First-principles data

| Compound | Space group | System | Method | Result |
|---|---|---|---|---|
| MnFe3 | Fm-3m | - | LDA | electronic DOS in a window of about ±0.4 eV centered on the Fermi energy 1.382 states/eV per atom; electron spin polarization in an energy window around E_F 39.85 %; largest local spin magnetic moment μ_spin 1.999 μ_B |
| Zr8Rh2FeNi | P42_12 | (001) in-plane biaxial strain of -1.5% | SG4 | electronic DOS in a window of about ±0.4 eV centered on the Fermi energy 1.139 states/eV per atom |
| TiWPt2Si2 | P21/m | - | LDA | electronic DOS in a window of about ±0.4 eV centered on the Fermi energy 0.610 states/eV per atom |
| BaSrPdAg3Ga4 | I2_12_12_1 | - | PBEsol | electronic DOS in a window of about ±0.4 eV centered on the Fermi energy 0.544 states/eV per atom |
| Ta2MoCo6Al3 | P4/mmm | - | r2SCAN | electronic DOS in a window of about ±0.4 eV centered on the Fermi energy 0.588 states/eV per atom |
| CuGa4MnSe8 | R3m | - | mBEEF | electronic DOS in a window of about ±0.4 eV centered on the Fermi energy 0.172 states/eV per atom; electron spin polarization in an energy window around E_F 64.79 %; largest local spin magnetic moment μ_spin 3.899 μ_B |
| Ti5TaFe6 | Immm | - | PBEsol | electronic DOS in a window of about ±0.4 eV centered on the Fermi energy 0.766 states/eV per atom; electron spin polarization in an energy window around E_F 8.51 %; largest local spin magnetic moment μ_spin 0.103 μ_B |
| Ca5Ga2As4 | Cmce | - | MS0 | electronic DOS in a window of about ±0.4 eV centered on the Fermi energy 0.110 states/eV per atom |